Computed values

monolayer of MoS2, then modified (added Cl: 2.9 per nm²), recoil ejection of Cl from the surface, kick along the outward normal to the Cl atom, which has 1 Cl-Mo bond to the surface and is outermost, 1.40 nm² cell at 0 K, one trajectory after a recoil of 3.439 eV | r²SCAN molecular dynamics | maximum attractive force on the departing Cl atom 2.17 eV/Å | chlorine height increase Δh at peak force 0.57 Å | polar angle of the outgoing velocity as the Cl comes free 22 deg | kinetic energy of Cl parallel to the surface at the moment of escape 0.08 eV | kinetic energy in the slab upon escape of the chlorine atom 0.34 eV | greatest atomic displacement in the substrate at the instant the recoiling Cl escapes 0.30 Å